Calculated properties

crystal & symmetry & case & functional & mean strain normal to the load axis [%] \\
\hline
wurtzite AlP & - & +1% uniaxial strain parallel to [1$\bar{1}$00] & DFT (PBEsol) & -0.260 \\
ZnSnAsSb & R3m & -1% uniaxial strain parallel to [1$\bar{1}$00] & DFT (PBEsol) & 0.268 \\
CoNiSi$_{4}$ & R$\bar{3}$m & +1.5% uniaxial strain parallel to [11$\bar{2}$0] & DFT (PBE) & -0.410 \\
InGaAl2Sb4 & P-4m2 & +2% uniaxial strain along [110] & DFT (PBE) & -0.618 \\
ordered MoSe$_{0.5}$Te$_{1.5}$ & P3m1 & -3% uniaxial strain parallel to [0001] & rev-vdW-DF2 & 0.280 \\
InBNSb & R3m & +0.75% uniaxial strain parallel to [11$\bar{2}$0] & DFT (PBEsol) & -0.179 \\
Fe2PtNi & P4mm & +2% uniaxial strain along [001] & DFT (PBEsol) & -0.638 \\
ordered GaTe$_{0.5}$Se$_{0.25}$S$_{0.25}$ & P3m1 & -2.4% uniaxial strain parallel to [11$\bar{2}$0] & PBE+D3(BJ) & 0.587 \\
Bi$_{2}$RuFeO$_{6}$ & R3 & -0.8% uniaxial strain parallel to [0001] & r2SCAN meta-GGA & 0.171 \\
NbSi$_{2}$C$_{3}$ & I$\bar{4}$m2 & -3% uniaxial strain parallel to [001] & r2SCAN meta-GGA & 1.056 \\
AlB2-type NbB2 & P6/mmm & -2% uniaxial strain along [0001] & DFT (PBEsol) & 0.564 \\
ordered BaZr$_{0.5}$Ti$_{0.5}$O$_{3}$ & P4/mmm & -1% uniaxial strain parallel to [001] & r2SCAN meta-GGA & 0.235 \\
hexagonal BN & - & -2% uniaxial strain parallel to [1$\bar{1}$00] & rev-vdW-DF2 & 0.180 \\
Ti$_{3}$V$_{2}$N$_{5}$ & R$\bar{3}$m & +3% uniaxial strain parallel to [0001] & r2SCAN meta-GGA & -0.761 \\
ordered Mg$_{0.5}$Cd$_{0.5}$S & R$\bar{3}$m & -2.4% uniaxial strain parallel to [11$\bar{2}$0] & DFT (PBE) & 0.641 \\
Zr$_{2}$OsCu & P4/mmm & +1.6% uniaxial strain parallel to [110] & DFT (PBE) & -0.549 \\